Relaxed structures from a DFT study of the reaction O-AlMe(OiPr)* + NH3 → O-AlMe(NH2)* + iPrOH (co-reactant's ligand exchange; following O-H* + AlMe2(OiPr) → O-AlMe(OiPr)* + CH4; the grafted Al is bonded to one O and one OH of the surface) on α-cristobalite SiO2(101) with 4.9 single silanols per nm²

They can include metastable forms, forms that only their symmetry keeps from distorting, and reference structures, such as a clean host or a free molecule. Many lattices were held, and may come from another functional. Learned potentials proposed many of the starting structures, and made any amorphous part.

A slab (1 Al, 4 C, 28 H, 1 N, 65 O and 32 Si atoms), relaxed in r2SCAN+rVV10 with the first 40 atoms held:
131
Lattice="12.8567 0 0 -2.0524 12.6918 0 0 0 27.5" pbc="T T F"
H 7.08 2.814 6
H 3.353 5.987 6
H -0.375 9.16 6
H 8.755 12.333 6
H 1.73 0.184 6.474
H 10.859 3.357 6.474
H 7.132 6.53 6.474
H 3.405 9.703 6.474
O 5.86 1.102 7.332
O 2.133 4.275 7.332
O 11.262 7.448 7.332
O 7.535 10.621 7.332
Si 6.589 2.542 7.355
Si 2.862 5.715 7.355
Si -0.866 8.888 7.355
Si 8.264 12.061 7.355
Si 2.254 0.294 7.843
O 9.266 0.518 7.774
Si 11.383 3.467 7.843
O 5.539 3.691 7.774
Si 7.656 6.64 7.843
O 1.812 6.864 7.774
Si 3.929 9.813 7.843
O 10.942 10.037 7.774
O 0 2.816 7.898
O 9.129 5.989 7.898
O 5.402 9.162 7.898
O 1.675 12.335 7.898
Si 5.232 0.017 8.345
O 2.383 1.84 8.29
Si 1.505 3.19 8.345
O 11.512 5.013 8.29
Si 10.634 6.363 8.345
O 7.785 8.186 8.29
Si 6.907 9.536 8.345
O 4.058 11.358 8.29
O 7.806 2.577 8.414
O 4.078 5.75 8.414
O 0.351 8.923 8.414
O 9.48 12.096 8.414
Si 10.774 11.236 8.843
Si 9.112 1.719 8.858
O 10.409 2.681 8.866
Si 5.378 4.892 8.859
O 6.682 5.847 8.866
Si 1.651 8.065 8.851
O 2.954 9.02 8.866
O -0.777 12.189 8.87
O 5.228 0.647 9.837
O 1.502 3.86 9.806
O 10.677 7.012 9.82
O 6.943 10.178 9.824
O 1.456 7.475 10.342
O 10.509 10.634 10.318
O 8.983 1.149 10.368
O 5.193 4.334 10.368
O 9.226 5.334 11.217
O 5.515 8.51 11.249
Si 4.61 0.413 11.316
O 0.159 2.163 11.294
Si 0.884 3.615 11.267
Si 10.003 6.753 11.254
Si 6.294 9.931 11.276
O 1.757 11.7 11.307
O -0.172 4.784 11.629
O 8.976 7.952 11.588
O 5.28 11.134 11.624
O 3.613 1.63 11.699
Si 11.08 10.803 11.817
Si 9.456 1.369 11.907
Si 5.684 4.537 11.903
Si 1.956 7.701 11.867
O -0.315 10.147 11.927
O 7.162 3.925 12.126
O 3.427 7.076 12.091
O 10.936 0.78 12.207
O 2.079 9.26 12.243
O -1.633 12.364 12.213
O 9.552 2.939 12.278
O 2.086 3.705 12.331
O 5.81 6.103 12.29
O 5.814 0.42 12.4
Si 12.508 1.084 12.393
Si 8.705 4.308 12.366
O 11.152 6.783 12.394
Si 4.96 7.474 12.372
O 7.469 9.948 12.393
Si 1.185 10.607 12.368
Si 8.775 9.066 12.747
O 8.399 0.588 12.844
Si 3.351 2.799 12.798
Si -0.373 5.939 12.751
O 0.911 6.914 12.827
O 10.065 10.049 12.843
Si 5.087 12.263 12.777
O 4.658 3.756 12.88
O 8.925 5.025 13.82
O 5.113 8.175 13.839
O 1.223 11.188 13.837
O 0.016 1.635 13.892
H 0.944 1.94 14.006
O 2.827 2.224 14.209
H 9.826 4.964 14.171
O -0.727 5.281 14.202
H 8.706 7.4 14.233
H 6.012 8.219 14.192
O 8.471 8.335 14.171
H 4.704 10.626 14.233
O 4.933 11.563 14.232
H -0.121 4.626 14.56
H 5.905 1.685 14.736
H 3.315 1.577 14.829
H 0.841 0.04 14.957
H -1.396 11.134 15.216
Al 1.081 11.613 15.495
N -0.891 11.956 15.548
O 3.781 0.517 15.802
C 5.746 1.911 15.794
H 5.168 2.838 15.864
H 6.723 2.078 16.255
H 3.595 12.564 16.417
C 5.02 0.773 16.485
H -1.235 12.149 16.486
H 0.992 9.29 16.597
C 1.459 10.252 16.837
H 2.534 10.056 16.924
H 1.117 10.534 17.84
C 4.735 1.076 17.945
H 4.102 1.965 18.025
H 4.22 0.238 18.421
H 5.664 1.263 18.491

A slab (1 Al, 4 C, 28 H, 1 N, 65 O and 32 Si atoms), relaxed in r2SCAN+rVV10 with the first 40 atoms held:
131
Lattice="12.8567 0 0 -2.0524 12.6918 0 0 0 27.5" pbc="T T F"
H 7.08 2.814 6
H 3.353 5.987 6
H -0.375 9.16 6
H 8.755 12.333 6
H 1.73 0.184 6.474
H 10.859 3.357 6.474
H 7.132 6.53 6.474
H 3.405 9.703 6.474
O 5.86 1.102 7.332
O 2.133 4.275 7.332
O 11.262 7.448 7.332
O 7.535 10.621 7.332
Si 6.589 2.542 7.355
Si 2.862 5.715 7.355
Si -0.866 8.888 7.355
Si 8.264 12.061 7.355
Si 2.254 0.294 7.843
O 9.266 0.518 7.774
Si 11.383 3.467 7.843
O 5.539 3.691 7.774
Si 7.656 6.64 7.843
O 1.812 6.864 7.774
Si 3.929 9.813 7.843
O 10.942 10.037 7.774
O 0 2.816 7.898
O 9.129 5.989 7.898
O 5.402 9.162 7.898
O 1.675 12.335 7.898
Si 5.232 0.017 8.345
O 2.383 1.84 8.29
Si 1.505 3.19 8.345
O 11.512 5.013 8.29
Si 10.634 6.363 8.345
O 7.785 8.186 8.29
Si 6.907 9.536 8.345
O 4.058 11.358 8.29
O 7.806 2.577 8.414
O 4.078 5.75 8.414
O 0.351 8.923 8.414
O 9.48 12.096 8.414
Si 9.104 1.72 8.849
O 10.41 2.672 8.868
Si 5.381 4.895 8.851
O 6.682 5.85 8.865
Si 1.649 8.064 8.855
O 2.954 9.018 8.866
Si 10.778 11.239 8.854
O -0.774 12.193 8.867
O 5.224 0.629 9.846
O 1.537 3.822 9.826
O 10.671 7.006 9.823
O 6.95 10.181 9.82
O 8.884 1.15 10.343
O 1.448 7.476 10.347
O 5.211 4.327 10.355
O 10.557 10.681 10.355
O 0.111 2.116 11.232
O 9.241 5.311 11.225
O 5.478 8.508 11.203
Si 4.603 0.381 11.321
Si 0.874 3.546 11.265
Si 10.01 6.738 11.262
Si 6.273 9.919 11.254
O 1.753 11.668 11.323
O -0.17 4.733 11.6
O 8.977 7.928 11.605
O 5.254 11.124 11.584
O 3.607 1.603 11.701
Si 9.4 1.338 11.864
Si 5.7 4.556 11.882
Si 1.934 7.672 11.882
Si 11.066 10.835 11.885
O 10.871 0.703 12.034
O 7.165 3.93 12.145
O 3.416 7.061 12.092
O -0.327 10.2 12.065
O 9.538 2.898 12.269
O 5.822 6.122 12.259
Si 4.949 7.479 12.346
O 2.042 9.225 12.283
O -1.679 12.391 12.337
O 5.795 0.394 12.42
Si 12.401 1.089 12.356
O 2.032 3.583 12.391
Si 8.719 4.285 12.373
O 11.17 6.752 12.391
O 7.429 9.918 12.385
Si 1.204 10.607 12.437
Si -0.376 5.867 12.74
Si 8.745 9.052 12.749
O 8.371 0.563 12.837
Si 3.385 2.787 12.787
O 4.645 3.795 12.838
O 0.906 6.846 12.827
O 10.018 10.047 12.843
Si 5.071 12.224 12.761
O 12.562 1.815 13.809
O 8.957 4.976 13.834
O 5.125 8.195 13.804
O 1.377 11.204 13.891
H 9.876 4.963 14.144
H 6.03 8.224 14.145
O -0.733 5.135 14.156
O 8.403 8.326 14.168
H 4.725 10.547 14.182
O 4.947 11.487 14.201
O 3.212 2.22 14.298
H -0.398 4.236 14.265
H 8.706 7.416 14.275
H 0.396 1.437 14.385
H 2.483 1.554 14.558
H 6.717 1.684 14.673
H -1.03 12.366 14.892
H 4.256 1.356 15.114
N 1.734 0.249 15.344
Al 1.235 11.869 15.475
O 4.538 0.542 15.631
C 6.531 1.889 15.729
H 5.971 2.827 15.806
H 1.339 0.518 16.243
H 7.496 2.029 16.221
H 4.278 12.517 16.293
C 5.775 0.759 16.391
H 0.927 9.739 16.849
C 1.488 10.67 16.987
H 2.538 10.379 17.114
C 5.424 1.042 17.835
H 4.839 1.963 17.915
H 1.159 11.097 17.941
H 4.852 0.219 18.267
H 6.339 1.166 18.419

A slab (1 Al, 4 C, 28 H, 1 N, 65 O and 32 Si atoms), relaxed in r2SCAN+rVV10 with the first 40 atoms held:
131
Lattice="12.8567 0 0 -2.0524 12.6918 0 0 0 27.5" pbc="T T F"
H 7.08 2.814 6
H 3.353 5.987 6
H -0.375 9.16 6
H 8.755 12.333 6
H 1.73 0.184 6.474
H 10.859 3.357 6.474
H 7.132 6.53 6.474
H 3.405 9.703 6.474
O 5.86 1.102 7.332
O 2.133 4.275 7.332
O 11.262 7.448 7.332
O 7.535 10.621 7.332
Si 6.589 2.542 7.355
Si 2.862 5.715 7.355
Si -0.866 8.888 7.355
Si 8.264 12.061 7.355
Si 2.254 0.294 7.843
O 9.266 0.518 7.774
Si 11.383 3.467 7.843
O 5.539 3.691 7.774
Si 7.656 6.64 7.843
O 1.812 6.864 7.774
Si 3.929 9.813 7.843
O 10.942 10.037 7.774
O 0 2.816 7.898
O 9.129 5.989 7.898
O 5.402 9.162 7.898
O 1.675 12.335 7.898
Si 5.232 0.017 8.345
O 2.383 1.84 8.29
Si 1.505 3.19 8.345
O 11.512 5.013 8.29
Si 10.634 6.363 8.345
O 7.785 8.186 8.29
Si 6.907 9.536 8.345
O 4.058 11.358 8.29
O 7.806 2.577 8.414
O 4.078 5.75 8.414
O 0.351 8.923 8.414
O 9.48 12.096 8.414
Si 9.101 1.72 8.849
O 10.411 2.669 8.869
Si 5.379 4.893 8.851
O 6.683 5.848 8.865
Si 1.652 8.066 8.851
O 2.955 9.019 8.866
Si 10.777 11.24 8.855
O -0.774 12.192 8.868
O 5.231 0.642 9.839
O 1.533 3.809 9.832
O 10.688 6.986 9.833
O 6.964 10.181 9.818
O 8.861 1.16 10.344
O 1.465 7.471 10.343
O 5.195 4.327 10.352
O 10.546 10.689 10.358
O 9.29 5.242 11.214
O 5.542 8.464 11.193
Si 4.628 0.386 11.322
O 0.171 2.095 11.306
Si 0.923 3.533 11.292
Si 10.04 6.677 11.271
Si 6.31 9.889 11.257
O 1.774 11.672 11.296
O -0.143 4.707 11.632
O 8.995 7.851 11.633
O 5.276 11.07 11.61
O 3.642 1.601 11.729
O 10.891 0.654 11.939
Si 9.413 1.295 11.856
Si 5.716 4.521 11.873
Si 1.984 7.685 11.863
Si 11.08 10.804 11.882
O -0.301 10.182 12.001
O 7.185 3.877 12.066
O 3.459 7.062 12.072
O 9.563 2.846 12.317
O 5.86 6.084 12.269
Si 4.999 7.449 12.339
O 2.082 9.237 12.259
O 5.836 0.371 12.4
Si 12.397 1.044 12.369
O 2.092 3.61 12.394
Si 8.726 4.229 12.352
O 11.192 6.674 12.413
O 7.48 9.884 12.376
Si 1.22 10.608 12.398
O -1.688 12.345 12.398
Si -0.304 5.866 12.747
O 8.413 0.499 12.839
Si 3.411 2.77 12.839
O 0.956 6.868 12.823
Si 8.776 8.998 12.756
O 10.067 9.972 12.843
Si 5.088 12.186 12.773
O 4.687 3.77 12.854
O 8.894 4.955 13.811
O 5.165 8.174 13.794
O 12.49 1.656 13.877
O 1.338 11.205 13.854
H 12.345 2.603 13.99
H 9.755 4.855 14.232
O -0.531 5.134 14.199
H 6.064 8.19 14.153
O 8.428 8.287 14.182
H 4.795 10.499 14.19
O 4.928 11.456 14.212
O 3.094 2.225 14.312
H 8.671 7.355 14.26
H 6.518 1.778 14.613
H 3.764 1.657 14.828
H 0.14 5.293 14.868
H 1.777 0.865 15.019
H -1.085 12.141 15.021
Al 1.424 11.787 15.474
N -0.364 12.66 15.518
O 4.421 0.557 15.64
C 6.334 2 15.667
H 5.72 2.906 15.717
H 7.293 2.207 16.148
H 4.222 12.648 16.303
H 1.322 0.182 16.441
C 5.627 0.842 16.351
H 1.002 9.559 16.684
C 1.611 10.448 16.878
H 2.648 10.101 16.96
C 5.303 1.155 17.803
H 4.647 2.029 17.86
H 1.332 10.818 17.871
H 4.799 0.308 18.277
H 6.214 1.369 18.368

A slab (1 Al, 4 C, 28 H, 1 N, 65 O and 32 Si atoms), relaxed in r2SCAN+rVV10 with the first 40 atoms held:
131
Lattice="12.8567 0 0 -2.0524 12.6918 0 0 0 27.5" pbc="T T F"
H 7.08 2.814 6
H 3.353 5.987 6
H -0.375 9.16 6
H 8.755 12.333 6
H 1.73 0.184 6.474
H 10.859 3.357 6.474
H 7.132 6.53 6.474
H 3.405 9.703 6.474
O 5.86 1.102 7.332
O 2.133 4.275 7.332
O 11.262 7.448 7.332
O 7.535 10.621 7.332
Si 6.589 2.542 7.355
Si 2.862 5.715 7.355
Si -0.866 8.888 7.355
Si 8.264 12.061 7.355
Si 2.254 0.294 7.843
O 9.266 0.518 7.774
Si 11.383 3.467 7.843
O 5.539 3.691 7.774
Si 7.656 6.64 7.843
O 1.812 6.864 7.774
Si 3.929 9.813 7.843
O 10.942 10.037 7.774
O 0 2.816 7.898
O 9.129 5.989 7.898
O 5.402 9.162 7.898
O 1.675 12.335 7.898
Si 5.232 0.017 8.345
O 2.383 1.84 8.29
Si 1.505 3.19 8.345
O 11.512 5.013 8.29
Si 10.634 6.363 8.345
O 7.785 8.186 8.29
Si 6.907 9.536 8.345
O 4.058 11.358 8.29
O 7.806 2.577 8.414
O 4.078 5.75 8.414
O 0.351 8.923 8.414
O 9.48 12.096 8.414
Si 10.774 11.236 8.843
Si 9.112 1.719 8.858
O 10.409 2.681 8.865
Si 5.378 4.892 8.859
O 6.682 5.847 8.866
Si 1.651 8.065 8.851
O 2.954 9.02 8.866
O -0.777 12.189 8.87
O 5.229 0.651 9.835
O 1.502 3.859 9.806
O 10.677 7.011 9.82
O 6.944 10.178 9.824
O 1.457 7.475 10.342
O 10.508 10.634 10.317
O 8.985 1.149 10.368
O 5.193 4.334 10.369
O 9.224 5.336 11.218
Si 4.609 0.412 11.313
O 0.155 2.167 11.296
Si 0.883 3.617 11.267
Si 10.003 6.754 11.254
O 5.518 8.509 11.251
Si 6.296 9.931 11.276
O 1.757 11.699 11.293
O -0.17 4.788 11.63
O 8.977 7.954 11.589
O 5.281 11.134 11.621
O 3.613 1.629 11.698
Si 11.08 10.804 11.815
Si 9.456 1.37 11.908
Si 5.683 4.536 11.903
Si 1.956 7.702 11.867
O -0.314 10.148 11.923
O 7.161 3.924 12.127
O 3.428 7.077 12.09
O 10.935 0.781 12.211
O 2.081 9.262 12.239
O -1.632 12.365 12.209
O 9.552 2.94 12.278
O 2.086 3.705 12.331
O 5.81 6.102 12.291
O 5.811 0.415 12.398
Si 12.508 1.084 12.394
Si 8.704 4.309 12.367
O 11.152 6.784 12.395
Si 4.961 7.474 12.373
O 7.471 9.95 12.393
Si 1.187 10.61 12.359
Si 8.776 9.068 12.748
O 8.396 0.591 12.842
Si 3.349 2.798 12.798
Si -0.372 5.942 12.752
O 0.911 6.918 12.829
O 10.067 10.051 12.843
Si 5.088 12.262 12.774
O 4.656 3.756 12.879
O 8.923 5.025 13.821
O 5.114 8.175 13.84
O 1.229 11.199 13.823
O 0.02 1.632 13.894
H 0.949 1.935 14.007
O 2.824 2.223 14.208
H 9.824 4.966 14.172
O -0.725 5.283 14.203
H 8.707 7.402 14.234
H 6.011 8.212 14.198
O 8.474 8.338 14.173
H 4.71 10.623 14.23
O 4.938 11.561 14.229
H -0.122 4.623 14.556
H 5.884 1.689 14.666
H 3.313 1.574 14.828
H 0.846 0.035 14.966
H -1.383 11.124 15.204
Al 1.092 11.611 15.484
N -0.882 11.944 15.547
C 5.754 1.909 15.728
O 3.786 0.518 15.794
H 5.177 2.835 15.819
H 6.743 2.076 16.164
H 3.621 12.558 16.336
C 5.051 0.766 16.435
H 1.071 9.265 16.528
H -1.227 12.123 16.488
C 1.495 10.237 16.803
H 2.575 10.081 16.905
H 1.124 10.477 17.806
C 4.817 1.056 17.905
H 4.19 1.945 18.018
H 4.317 0.214 18.391
H 5.766 1.233 18.42

A slab (1 Al, 4 C, 28 H, 1 N, 65 O and 32 Si atoms), relaxed in r2SCAN+rVV10 with the first 40 atoms held:
131
Lattice="12.8567 0 0 -2.0524 12.6918 0 0 0 27.5" pbc="T T F"
H 7.08 2.814 6
H 3.353 5.987 6
H -0.375 9.16 6
H 8.755 12.333 6
H 1.73 0.184 6.474
H 10.859 3.357 6.474
H 7.132 6.53 6.474
H 3.405 9.703 6.474
O 5.86 1.102 7.332
O 2.133 4.275 7.332
O 11.262 7.448 7.332
O 7.535 10.621 7.332
Si 6.589 2.542 7.355
Si 2.862 5.715 7.355
Si -0.866 8.888 7.355
Si 8.264 12.061 7.355
Si 2.254 0.294 7.843
O 9.266 0.518 7.774
Si 11.383 3.467 7.843
O 5.539 3.691 7.774
Si 7.656 6.64 7.843
O 1.812 6.864 7.774
Si 3.929 9.813 7.843
O 10.942 10.037 7.774
O 0 2.816 7.898
O 9.129 5.989 7.898
O 5.402 9.162 7.898
O 1.675 12.335 7.898
Si 5.232 0.017 8.345
O 2.383 1.84 8.29
Si 1.505 3.19 8.345
O 11.512 5.013 8.29
Si 10.634 6.363 8.345
O 7.785 8.186 8.29
Si 6.907 9.536 8.345
O 4.058 11.358 8.29
O 7.806 2.577 8.414
O 4.078 5.75 8.414
O 0.351 8.923 8.414
O 9.48 12.096 8.414
Si 9.099 1.717 8.853
O 10.407 2.666 8.869
Si 5.382 4.897 8.851
O 6.682 5.853 8.863
Si 1.649 8.064 8.854
O 2.954 9.019 8.866
Si 10.782 11.24 8.862
O -0.773 12.194 8.864
O 5.219 0.658 9.826
O 1.546 3.799 9.838
O 10.654 6.996 9.828
O 6.965 10.191 9.814
O 8.829 1.147 10.345
O 1.448 7.474 10.345
O 5.215 4.355 10.361
O 10.609 10.691 10.376
O 0.049 2.156 11.248
O 5.46 8.506 11.153
Si 6.268 9.905 11.227
Si 4.535 0.442 11.27
Si 0.865 3.555 11.28
O 9.24 5.298 11.253
Si 10.002 6.731 11.274
O 1.689 11.726 11.28
O 5.225 11.101 11.545
O 3.588 1.685 11.639
O -0.145 4.788 11.564
O 8.965 7.926 11.613
Si 9.362 1.314 11.865
Si 5.672 4.588 11.898
Si 1.909 7.705 11.882
Si 11.052 10.895 11.927
O 10.827 0.68 11.989
O 3.397 7.114 12.122
O 7.134 3.966 12.177
O 2.02 9.272 12.228
O -0.337 10.295 12.218
O 9.462 2.863 12.301
O 5.798 6.157 12.289
Si 4.935 7.516 12.334
O 5.751 0.434 12.356
Si 12.333 1.142 12.388
O 1.993 3.579 12.439
Si 8.695 4.282 12.403
O 11.161 6.761 12.401
O 7.395 9.915 12.384
Si 1.223 10.671 12.442
O -1.728 12.449 12.358
Si 4.994 12.242 12.649
Si -0.375 5.878 12.739
Si 8.729 9.062 12.746
O 8.339 0.484 12.841
Si 3.36 2.794 12.817
O 4.594 3.848 12.829
O 0.882 6.897 12.84
O 9.984 10.072 12.837
O 12.408 1.884 13.813
O 5.159 8.32 13.753
O 8.96 4.967 13.86
O 1.592 11.283 13.868
O 4.572 11.386 14.049
O -0.717 5.104 14.131
H 6.049 8.226 14.129
H 4.881 10.456 14.064
H -0.435 4.177 14.193
H 9.88 4.938 14.164
O 8.364 8.351 14.168
O 3.199 2.139 14.271
H 8.719 7.466 14.321
H 0.047 1.373 14.557
H 6.99 2.162 14.62
H 3.944 1.573 14.653
Al 2.87 11.579 15.003
H -0.803 12.344 15.202
O 4.968 0.597 15.328
H 5.718 3.176 15.317
H 1.882 1.143 15.394
N 1.041 0.585 15.545
C 6.494 2.443 15.553
H 3.306 9.302 16.101
C 5.883 1.229 16.231
H 7.234 2.92 16.203
H 0.859 0.52 16.539
H 6.689 0.515 16.469
C 3.087 10.315 16.458
H 2.17 10.239 17.053
H 3.89 10.594 17.148
H 4.34 2.286 17.289
C 5.153 1.589 17.512
H 4.728 0.695 17.976
H 5.829 2.063 18.229

A slab (1 Al, 4 C, 28 H, 1 N, 65 O and 32 Si atoms), relaxed in r2SCAN+rVV10 with the first 40 atoms held:
131
Lattice="12.8567 0 0 -2.0524 12.6918 0 0 0 27.5" pbc="T T F"
H 7.08 2.814 6
H 3.353 5.987 6
H -0.375 9.16 6
H 8.755 12.333 6
H 1.73 0.184 6.474
H 10.859 3.357 6.474
H 7.132 6.53 6.474
H 3.405 9.703 6.474
O 5.86 1.102 7.332
O 2.133 4.275 7.332
O 11.262 7.448 7.332
O 7.535 10.621 7.332
Si 6.589 2.542 7.355
Si 2.862 5.715 7.355
Si -0.866 8.888 7.355
Si 8.264 12.061 7.355
Si 2.254 0.294 7.843
O 9.266 0.518 7.774
Si 11.383 3.467 7.843
O 5.539 3.691 7.774
Si 7.656 6.64 7.843
O 1.812 6.864 7.774
Si 3.929 9.813 7.843
O 10.942 10.037 7.774
O 0 2.816 7.898
O 9.129 5.989 7.898
O 5.402 9.162 7.898
O 1.675 12.335 7.898
Si 5.232 0.017 8.345
O 2.383 1.84 8.29
Si 1.505 3.19 8.345
O 11.512 5.013 8.29
Si 10.634 6.363 8.345
O 7.785 8.186 8.29
Si 6.907 9.536 8.345
O 4.058 11.358 8.29
O 7.806 2.577 8.414
O 4.078 5.75 8.414
O 0.351 8.923 8.414
O 9.48 12.096 8.414
Si 10.773 11.236 8.843
Si 9.111 1.719 8.858
O 10.409 2.68 8.865
Si 5.378 4.892 8.859
O 6.682 5.847 8.866
Si 1.651 8.066 8.851
O 2.955 9.02 8.867
O -0.777 12.189 8.871
O 5.231 0.653 9.835
O 1.503 3.855 9.809
O 10.678 7.008 9.822
O 6.943 10.18 9.823
O 1.462 7.479 10.343
O 10.503 10.632 10.316
O 8.983 1.146 10.367
O 5.19 4.333 10.367
O 9.224 5.332 11.22
O 5.522 8.506 11.248
Si 4.61 0.412 11.312
O 0.153 2.166 11.302
Si 0.884 3.615 11.27
Si 10.004 6.75 11.256
Si 6.296 9.93 11.274
O 1.757 11.699 11.286
O -0.164 4.791 11.63
O 8.978 7.95 11.591
O 5.278 11.13 11.623
O 3.612 1.628 11.697
Si 11.079 10.8 11.813
Si 9.454 1.364 11.907
Si 5.683 4.534 11.901
Si 1.959 7.708 11.868
O -0.314 10.145 11.911
O 7.16 3.92 12.121
O 3.43 7.084 12.096
O 10.932 0.774 12.209
O 2.081 9.268 12.243
O -1.633 12.362 12.206
O 9.55 2.934 12.279
O 2.087 3.701 12.335
O 5.809 6.099 12.291
O 5.81 0.415 12.399
Si 12.505 1.079 12.395
Si 8.702 4.303 12.366
O 11.151 6.776 12.398
Si 4.966 7.474 12.374
O 7.473 9.952 12.389
Si 1.182 10.614 12.353
Si 8.775 9.066 12.747
O 8.394 0.585 12.842
Si 3.352 2.794 12.799
Si -0.368 5.943 12.754
O 0.912 6.924 12.828
O 10.069 10.044 12.843
Si 5.083 12.258 12.776
O 4.658 3.754 12.879
O 8.915 5.017 13.823
O 5.128 8.177 13.839
O 1.211 11.214 13.814
O 0.013 1.62 13.898
H 0.937 1.933 14.012
O 2.836 2.219 14.213
H 9.811 4.949 14.183
O -0.712 5.286 14.207
H 8.71 7.407 14.243
H 6.028 8.204 14.193
O 8.459 8.338 14.171
H 4.749 10.609 14.232
O 4.922 11.559 14.231
H -0.08 4.669 14.587
H 3.331 1.573 14.827
H 5.956 1.685 14.785
H 0.88 0.015 14.958
H -1.372 11.128 15.307
Al 1.12 11.607 15.482
N -0.849 11.959 15.583
O 3.811 0.511 15.8
C 5.755 1.932 15.831
H 5.159 2.85 15.857
H 6.71 2.128 16.325
C 5.02 0.798 16.521
H -1.169 12.21 16.515
H 3.607 12.596 16.497
H 1 9.278 16.553
H 2.61 9.945 16.728
C 1.545 10.206 16.764
H 1.329 10.478 17.804
C 4.676 1.133 17.962
H 4.023 2.011 17.993
H 4.16 0.298 18.442
H 5.58 1.353 18.536

A slab (1 Al, 1 C, 20 H, 1 N, 64 O and 32 Si atoms), relaxed in r2SCAN+rVV10 with the first 40 atoms held:
119
Lattice="12.8567 0 0 -2.0524 12.6918 0 0 0 27.5" pbc="T T F"
H 7.08 2.814 6
H 3.353 5.987 6
H -0.375 9.16 6
H 8.755 12.333 6
H 1.73 0.184 6.474
H 10.859 3.357 6.474
H 7.132 6.53 6.474
H 3.405 9.703 6.474
O 5.86 1.102 7.332
O 2.133 4.275 7.332
O 11.262 7.448 7.332
O 7.535 10.621 7.332
Si 6.589 2.542 7.355
Si 2.862 5.715 7.355
Si -0.866 8.888 7.355
Si 8.264 12.061 7.355
Si 2.254 0.294 7.843
O 9.266 0.518 7.774
Si 11.383 3.467 7.843
O 5.539 3.691 7.774
Si 7.656 6.64 7.843
O 1.812 6.864 7.774
Si 3.929 9.813 7.843
O 10.942 10.037 7.774
O 0 2.816 7.898
O 9.129 5.989 7.898
O 5.402 9.162 7.898
O 1.675 12.335 7.898
Si 5.232 0.017 8.345
O 2.383 1.84 8.29
Si 1.505 3.19 8.345
O 11.512 5.013 8.29
Si 10.634 6.363 8.345
O 7.785 8.186 8.29
Si 6.907 9.536 8.345
O 4.058 11.358 8.29
O 7.806 2.577 8.414
O 4.078 5.75 8.414
O 0.351 8.923 8.414
O 9.48 12.096 8.414
Si 9.107 1.719 8.856
O 10.407 2.676 8.867
Si 5.378 4.894 8.859
O 6.681 5.849 8.864
Si 1.65 8.064 8.851
O 2.954 9.02 8.865
Si 10.783 11.236 8.856
O -0.776 12.197 8.864
O 5.223 0.672 9.822
O 1.511 3.845 9.815
O 10.641 7.005 9.825
O 6.94 10.19 9.818
O 1.452 7.463 10.336
O 8.929 1.142 10.363
O 5.192 4.351 10.371
O 10.61 10.648 10.352
O 0.022 2.221 11.249
O 5.446 8.529 11.2
Si 6.247 9.933 11.24
Si 4.509 0.477 11.256
Si 0.821 3.633 11.252
O 9.159 5.372 11.256
Si 9.955 6.785 11.263
O 1.667 11.76 11.254
O 3.549 1.72 11.598
O -0.194 4.856 11.554
O 8.943 8.006 11.58
O 5.211 11.143 11.551
Si 9.386 1.374 11.904
Si 5.627 4.573 11.919
Si 1.905 7.732 11.868
Si 11.068 10.891 11.892
O 3.377 7.125 12.146
O 10.852 0.793 12.215
O 7.097 3.967 12.199
O 2.037 9.304 12.167
O -0.33 10.289 12.202
O -1.692 12.468 12.213
O 9.452 2.94 12.273
O 5.754 6.144 12.299
O 5.718 0.48 12.36
Si 12.417 1.162 12.397
O 1.972 3.681 12.38
Si 8.65 4.335 12.403
O 11.106 6.814 12.401
Si 4.917 7.52 12.366
O 7.38 9.975 12.392
Si 1.229 10.691 12.416
Si 4.978 12.298 12.64
Si -0.416 5.956 12.727
Si 8.719 9.122 12.737
O 8.314 0.555 12.831
Si 3.28 2.81 12.79
O 0.846 6.964 12.825
O 9.979 10.128 12.826
O 4.567 3.805 12.861
O 5.149 8.293 13.795
O 1.617 11.293 13.831
O -0.141 1.815 13.856
O 8.918 5.008 13.863
H 0.791 1.795 14.142
O -0.761 5.212 14.135
H 4.894 10.583 14.149
O 4.556 11.495 14.066
O 2.911 2.113 14.183
H 9.837 4.977 14.169
H 6.04 8.203 14.165
O 8.362 8.398 14.152
H -0.314 4.378 14.326
H 8.767 7.541 14.332
H 3.637 1.561 14.685
H 5.617 1.363 15.033
Al 2.828 11.68 15.01
N 4.85 0.798 15.386
H 3.155 9.379 16.085
H 4.79 1.017 16.376
C 3.033 10.402 16.458
H 2.148 10.386 17.104
H 3.891 10.617 17.104
